Relaxed structures from a DFT study of N on O's site near the interface of amorphous Al2O3 on amorphous InGa3Zn2O8

They can include metastable forms and reference structures, such as a clean host or a free molecule. Learned potentials proposed many of the starting structures, and made any amorphous part.

A periodic cell (Al104Ga60In20NO315Zn40, charge +1), relaxed in HSE06:
540
Lattice="11 11 0 -11 11 0 0 0 25.3497" pbc="T T T"
Ga -2.597 3.939 0.217
O -3.131 9.345 0.209
O 7.874 9.367 0.219
In 2.564 3.881 0.349
O 0.308 9.914 0.294
Ga -2.658 14.998 0.286
O 0.285 20.897 0.274
In 2.543 14.88 0.42
Zn -3.483 11.272 0.629
Zn -7.418 11.665 0.65
O -5.39 7.176 0.656
O 5.609 7.178 0.664
Zn 7.531 11.309 0.706
Zn 3.643 11.671 0.703
Ga -1.405 9.088 0.927
Ga -5.453 16.232 0.923
Ga -1.412 20.088 0.918
Ga 3.465 7.321 0.972
Ga 5.55 16.227 0.955
Ga 3.442 18.323 0.998
O 3.695 5.447 1.1
O -2.046 5.504 1.126
O -2.029 16.527 1.142
O 3.691 16.457 1.126
In -0.012 6.19 1.231
O 1.534 7.71 1.174
O -5.178 14.174 1.151
O 5.819 14.183 1.208
O 1.521 18.728 1.186
In 0.004 17.209 1.252
O -1.987 2.861 1.59
Zn -0.036 2.883 1.623
O -8.019 13.298 1.643
O -2.024 13.881 1.601
O 0.357 0.992 1.714
O -7.718 10.118 1.741
O 3.004 13.296 1.693
Zn -0.075 13.899 1.678
O 3.297 10.115 1.766
O 0.35 12.023 1.758
Zn -9.567 9.711 1.893
Zn 1.46 9.655 1.907
O -2.012 10.539 2.127
O 8.979 10.547 2.143
O -4.716 11.348 2.15
O 6.275 11.358 2.202
O 0.72 4.491 2.344
O -1.119 7.797 2.321
O 0.757 15.493 2.337
O -1.124 18.81 2.323
Ga -4.955 13.092 2.581
Ga 6.045 13.103 2.638
O 3.943 7.793 2.747
O -5.018 5.524 2.79
Zn -2.693 6.399 2.764
O -7.057 7.811 2.753
O -5.01 16.505 2.764
Zn -2.683 17.421 2.785
O -3.749 7.996 3.09
O 7.242 7.999 3.082
Ga -0.712 11.381 3.133
Ga 10.292 11.405 3.112
Zn -2.285 3.637 3.289
Ga -5.381 7.296 3.348
Ga 5.618 7.277 3.332
Zn -2.318 14.647 3.315
In -3.718 10.008 3.436
Ga -8.181 13.02 3.431
Ga -7.159 9.888 3.456
Ga 3.864 9.889 3.476
In 7.289 10.005 3.468
Ga 2.828 13.027 3.475
O 0.378 9.843 3.594
O 0.363 20.853 3.592
O -6.351 13.544 3.823
O 0.946 6.741 3.891
O -3.739 13.429 3.93
O 4.654 13.555 3.88
Zn -6.239 15.583 3.887
Zn 4.773 15.59 3.924
O 0.934 17.741 3.875
Ga -0.298 8.085 3.958
O 7.285 13.441 3.955
Ga -0.302 19.098 3.965
Ga 1.249 4.831 4.07
O -8.152 11.362 4.131
Ga 1.255 15.831 4.081
O 2.882 11.367 4.158
O -1.017 1.827 4.288
O -2.313 5.221 4.301
Zn 2.8 7.141 4.287
O -1.018 12.841 4.277
O -2.323 16.233 4.313
Zn 2.789 18.142 4.278
O -5.583 9.741 4.371
O 5.433 9.745 4.398
O 1.755 2.964 4.548
O 1.749 13.967 4.581
O 3.096 5.215 4.662
O 3.09 16.224 4.672
O -2.395 10.665 4.938
O -8.056 8.92 5.001
O 2.974 8.915 5.012
O 8.582 10.664 4.981
Zn -9.418 10.337 5.127
Zn 1.613 10.332 5.119
O -5.862 7.208 5.166
O 5.156 7.204 5.159
Ga -2.715 12.502 5.208
Ga 8.279 12.503 5.237
Ga -5.534 13.454 5.533
O -1 8.018 5.619
Ga 5.452 13.459 5.596
O -5.114 15.261 5.611
O 5.889 15.266 5.643
O -1.017 19.005 5.622
O 0.504 4.695 5.809
O 0.491 15.71 5.809
Zn -0.324 2.911 5.857
Zn -0.326 13.922 5.868
Ga -6.407 8.835 5.958
Ga 4.632 8.837 5.974
O -4.383 12.151 6.1
In -3.203 4.965 6.201
O 6.616 12.169 6.161
In -3.226 15.978 6.212
Zn 4.783 5.853 6.427
O -2.263 2.845 6.518
In 2.421 3.854 6.492
O -2.275 13.85 6.49
In 2.408 14.891 6.532
Zn 4.788 16.864 6.45
Zn -0.283 6.334 6.58
Zn -0.308 17.331 6.589
In 9.051 9.542 6.714
In -1.931 9.554 6.69
O 0.592 10.309 6.7
O -6.972 13.439 6.706
O 0.521 21.271 6.693
O 4.011 13.465 6.757
O -6.5 10.429 6.962
O 4.518 10.426 6.99
O -3.945 9.171 7.233
O 7.034 9.153 7.249
O 0.935 2.468 7.43
O 1.306 7.074 7.435
Ga -4.735 10.812 7.351
Ga 6.279 10.816 7.428
O -1.844 5.72 7.474
O 0.923 13.516 7.464
O -1.86 16.712 7.491
O 1.266 18.053 7.493
O 3.595 5.069 7.735
O -4.722 6.009 7.7
Zn 1.461 11.649 7.747
O -4.724 16.996 7.689
O -6.821 8.035 7.776
O 4.198 8.024 7.787
Ga 0.845 8.762 7.771
Zn -9.562 11.582 7.76
O 3.583 16.111 7.757
Ga 0.772 19.736 7.8
O 8.773 11.24 8.118
O -2.156 11.259 8.076
O -0.912 8.822 8.425
Ga -6.605 12.909 8.416
Ga 4.392 12.938 8.47
In -2.982 13.209 8.47
In 7.996 13.225 8.507
O -0.982 19.774 8.468
Ga -7.19 9.773 8.634
Zn 2.821 6.677 8.671
Ga 3.826 9.771 8.653
O -4.912 12.162 8.671
O 6.072 12.182 8.731
Zn 2.814 17.71 8.704
In -4.866 7.827 8.799
In 6.124 7.81 8.814
O -9.015 9.516 8.888
O -7.893 11.72 8.86
O 3.103 11.726 8.856
O 2.018 9.468 8.952
Ga -5.585 15.805 8.964
Ga 5.43 15.847 8.999
O -3.903 3.994 9.11
O -3.912 14.963 9.083
Ga 0.329 2.733 9.19
Ga 0.353 13.775 9.247
Zn -2.261 5.135 9.255
Zn -2.27 16.11 9.261
O -1.385 14.212 9.542
O -1.376 3.223 9.553
O -5.581 9.697 9.608
O 5.442 9.717 9.624
O -6.562 14.263 9.65
O 0.21 0.871 9.659
O 0.238 11.897 9.695
O 4.451 14.319 9.671
Ga -1.422 10.964 9.778
Ga 9.535 10.984 9.814
O 1.563 3.911 9.873
Ga -1.527 7.9 9.874
O 1.586 15.003 9.854
O 4.841 6.25 10.011
O -6.139 6.315 10.033
O -3.251 7.337 9.997
Ga -1.623 18.919 9.967
O -3.348 18.343 10.132
Zn -9.143 11.013 10.335
Zn 1.903 11.063 10.345
O -0.955 6.24 10.352
O -1.056 17.241 10.421
Zn -4.745 11.245 10.495
O 2.09 6.825 10.598
Zn 6.236 11.268 10.592
O -2.812 11.994 10.572
O 8.178 12.052 10.602
O 2.04 17.942 10.649
Ga 3.029 3.264 10.832
O -1.205 9.476 10.93
Ga 3.057 14.415 10.861
O -1.2 20.509 10.965
In 0.669 5.359 11.2
In 0.665 16.461 11.183
O -8.096 9.785 11.335
O 2.943 9.83 11.341
O -8.598 12.671 11.511
O 2.446 12.783 11.503
In -1.874 2.638 11.709
In -1.899 13.609 11.676
Ga 4.344 6.146 11.775
Zn -3.241 6.394 11.802
Ga 2.197 8.256 11.778
Ga 4.434 17.43 11.833
Zn -3.274 17.293 11.912
Ga 2.142 19.281 11.943
O -0.037 14.6 11.987
O -0.051 3.541 12.125
O 3.534 4.458 12.139
O -5.644 11.846 12.124
O 5.316 12 12.145
O 3.568 15.711 12.087
O -2.834 4.522 12.169
O -2.942 15.319 12.261
O -4.963 7.091 12.49
Zn -7.386 11.143 12.501
Zn 3.655 11.157 12.545
O 5.928 6.085 12.688
O -0.71 1.027 12.813
Ga 1.053 1.528 12.832
O 3.521 7.471 12.839
Ga -1.11 9.095 12.76
O -0.684 12.162 12.794
Ga 1.104 12.571 12.792
Ga -1.1 20.225 12.822
O 0.64 8.304 12.904
O -2.574 19.039 12.903
O -2.554 7.956 12.986
O 3.446 18.507 13.031
O 0.583 19.363 13.044
O 0.712 5.644 13.286
O 0.537 16.718 13.321
O 1.948 11.087 13.535
Ga 6.24 12.749 13.525
O -9.018 11.072 13.569
Ga -4.586 11.964 13.58
Ga -4.249 8.376 13.689
O -3.024 12.96 13.673
O 8.078 13.14 13.673
O 6.021 14.606 13.71
Al 0.142 15.071 13.714
Zn 4.188 15.146 13.798
Al -3.19 4.12 13.855
Al 0.175 4.087 13.894
Zn -6.796 14.947 13.854
O 6.704 10.422 13.998
O 1.386 13.861 14.025
Al -3.081 14.958 13.996
O 1.391 2.795 14.059
Ga 7.264 8.719 14.134
Al 0.735 7.081 14.228
O -4.328 10.2 14.193
O -1.21 10.058 14.305
O 9.645 10.074 14.446
Al 0.606 18.109 14.357
O -1.375 14.873 14.549
Al -5.021 16.898 14.453
O -1.465 4.116 14.618
Al 3.737 7.542 14.637
Ga -1.459 11.973 14.556
Ga 9.441 12.003 14.606
N -4.93 14.941 14.635
O -3.212 16.763 14.655
O -3.526 5.649 14.82
O 4.191 5.787 14.899
Al -7.313 7.54 14.881
O 5.791 7.703 14.875
O 4.21 16.763 15.025
O 3.346 9.293 15.071
O 2.12 6.906 15.249
O -0.672 7.333 15.222
O -5.191 7.697 15.196
O -7.582 9.338 15.177
Al -8.913 10.542 15.213
Al 1.996 10.5 15.17
O -5.505 12.255 15.245
O 5.562 12.475 15.289
O 2.041 17.814 15.289
O -0.732 18.435 15.449
O 3.314 14.476 15.536
O 3.306 3.458 15.606
Al 6.518 11.022 15.63
Al -5.131 5.866 15.677
Al -2.192 6.517 15.708
O 0.883 4.37 15.842
Al 2.613 5.216 15.82
Al -1.044 9.053 15.784
Al 1.54 13.524 15.816
O -0.432 1.986 15.873
Al 1.519 2.576 15.85
O 8.079 8.402 15.913
O -0.341 12.894 15.913
Al 2.541 16.155 15.871
Al -2.308 17.643 15.889
Al -4.413 11.061 16.019
O -2.634 11.331 15.983
O 2.376 11.974 16.048
O 0.857 15.296 15.961
Al -1.052 20.149 16.006
O 0.701 20.755 16.023
O -2.668 8.257 16.134
O 0.646 9.706 16.072
O 8.185 11.431 16.063
O -8.605 12.034 16.104
Al -6.291 13.544 16.214
O -5.044 14.877 16.167
Al 4.804 13.792 16.262
Al -0.953 14.673 16.335
Al -1.161 3.63 16.39
O 5.709 9.793 16.527
O 5.825 15.218 16.542
Al 4.053 9.38 16.697
O -2.669 14.038 16.737
Al 6.303 8.061 16.76
Al -4.32 8.218 16.849
Al -6.92 9.339 16.849
O -5.241 9.764 16.8
O -1.948 5.258 16.944
O -1.793 16.261 16.891
O -2.867 2.958 16.966
O -6.991 7.619 17.025
O 4.324 7.698 17.096
Al -3.551 15.556 17.142
O -4.031 17.368 17.07
O -4.25 6.404 17.23
Al -3.625 4.512 17.377
Al -2.597 12.435 17.358
O 2.704 5.369 17.576
O 2.926 10.198 17.631
Al 8.058 12.329 17.569
O 2.655 16.299 17.616
O -8.099 10.229 17.688
O -4.245 12.02 17.749
O 4.373 13.005 17.738
O 1.605 2.636 17.797
Al 1.171 9.625 17.815
O -6.666 12.947 17.843
O 1.675 13.573 17.793
Al 1.147 20.67 17.757
Al 2.779 12.027 17.941
Al -8.328 12.055 18.029
O -0.81 20.199 18.014
O -0.618 3.54 18.183
Al 3.044 7.015 18.155
O 1.559 7.961 18.222
O -0.533 14.495 18.204
Al 2.848 17.969 18.162
O 1.41 18.996 18.22
Al 1.335 4.407 18.338
O -0.637 9.148 18.294
O 6.593 11.624 18.272
O 6.876 8.488 18.416
Al 1.299 15.332 18.352
O -10.141 11.264 18.509
Al -0.028 1.895 18.581
O 0.245 5.769 18.608
O -4.04 8.474 18.59
O 1.029 11.24 18.611
O -1.466 11.918 18.566
O 9.404 11.953 18.598
Al 0.106 12.844 18.568
O 0.265 16.743 18.651
O -3.381 15.758 18.933
Al -1.424 16.064 18.883
Al -3.628 17.822 18.872
Al -1.404 5.092 18.977
Al -3.632 6.781 19.024
Al -0.12 7.471 19.006
Al -5.343 12.645 18.984
O -1.892 17.883 19.017
Al -0.17 18.441 18.969
O -3.397 4.818 19.113
O -1.885 6.871 19.15
Al 5.221 12.544 19.249
Al 6.476 10.04 19.331
Al 9.572 10.336 19.328
Al -1.415 10.327 19.4
O -6.343 9.247 19.621
O 4.836 9.348 19.663
Al -4.603 9.719 19.749
O 3.509 11.892 19.701
O 3.63 6.792 19.782
O 3.483 17.748 19.778
O -8.052 11.836 19.856
O 2.018 4.272 20.059
O -4.984 6.412 20.143
O 6.119 6.407 20.059
O -4.733 13.865 20.137
O 6.073 13.903 20.146
O 1.982 15.205 20.085
O 8.068 10.039 20.16
O -2.925 10.189 20.229
O 0.499 1.959 20.271
O -5.193 11.437 20.264
O 0.603 12.902 20.281
Al -9.822 11.213 20.414
Al 1.109 11.162 20.504
Al -4.683 15.668 20.49
Al -6.128 7.737 20.615
Al 5.06 7.813 20.628
O -8.92 9.589 20.567
O 2.183 9.729 20.602
Al -7.308 10.392 20.592
O 5.873 11.457 20.607
O -1.158 15.742 20.632
Al 6.225 15.675 20.554
O -1.099 4.704 20.697
O 0.321 7.493 20.717
Al 3.867 10.411 20.702
O 0.203 18.481 20.706
O -0.434 21.378 20.732
Al 3.093 5.494 20.819
O -0.46 10.395 20.845
Al 3.006 16.447 20.836
Al 1.431 3.043 21.223
O 4.525 4.552 21.32
O -4.624 8.724 21.335
Al 1.416 14.018 21.283
O 4.45 15.58 21.403
Al -4.254 12.673 21.52
Al 6.692 12.801 21.486
Al 0.091 16.814 21.501
Al 1.764 19.098 21.548
Al 0.187 5.818 21.562
Al 1.841 8.154 21.557
O 6.391 8.548 21.602
Al 7.735 9.557 21.841
O 1.963 6.26 21.932
O -7.341 8.13 21.905
O 3.718 8.252 21.867
Al -3.244 9.647 21.904
O 1.841 17.203 21.918
O -3.704 4.858 22.033
O 8.364 13.335 21.976
O -2.585 13.366 21.986
O -3.686 15.882 22.019
Al -2.026 4.177 22.131
Al -2.01 15.222 22.102
O -9.859 11.387 22.231
O 1.155 11.423 22.299
O -8.207 13.471 22.262
O 2.785 13.474 22.308
O 0.565 4.019 22.386
O -6.995 10.908 22.369
O 0.421 14.932 22.381
O 4.041 10.947 22.483
Al -0.24 21.182 22.527
Al -0.248 10.24 22.637
O -3.987 11.115 22.638
Al -6.731 14.372 22.614
Al 4.252 14.384 22.687
O -1.777 20.038 22.669
O -1.069 6.066 22.788
O -1.802 9.121 22.769
O 7.231 11.085 22.826
O -5.265 13.42 22.795
O -1.134 16.95 22.818
O 5.735 13.441 22.85
Al -8.402 11.826 22.991
O 0.904 19.808 23.043
O 0.918 8.855 23.056
Al 2.62 11.834 23.071
Al -4.306 5.75 23.442
O -5.87 6.386 23.363
O 5.092 6.393 23.356
Al -5.577 10.785 23.447
Al -4.329 16.792 23.405
Al -1.631 7.5 23.544
Al -6.716 7.866 23.498
Al 4.315 7.92 23.466
Al 5.505 10.809 23.513
Al 8.555 12.333 23.453
Al -1.648 18.468 23.529
Al -2.155 12.803 23.614
O 10.066 11.467 23.841
O -1.648 3.785 23.927
O -0.886 11.585 23.929
Al 0.116 3.984 24.049
O -3.321 7.13 23.975
O -5.5 9.111 24.036
O -1.651 14.617 23.984
O -3.324 18.127 24.011
O 5.484 9.149 24.126
Al 0.126 14.998 24.078
O -6.833 14.485 24.38
O 4.15 14.485 24.442
O 2.986 8.024 24.627
O -8.827 11.538 24.648
O 2.971 19.012 24.648
O 2.205 11.57 24.724
Al -5.219 13.539 24.72
O -4.277 4.585 24.833
Al 1.154 8.406 24.789
O -5.847 11.823 24.847
O -3.423 12.878 24.839
Al 5.805 13.584 24.778
O -4.26 15.627 24.811
Al 1.131 19.397 24.785
O 5.216 11.852 24.907
O 7.618 12.896 24.856
O 0.594 2.594 25.037
O 0.993 5.15 25.015
O -0.64 7.73 24.998
Al -4.334 8.181 25.022
Al 6.671 8.197 25.043
O 0.993 16.185 25.007
O -0.649 18.704 24.98
O 0.634 13.636 25.095
Al 0.463 0.747 25.181
Al 0.508 11.773 25.267
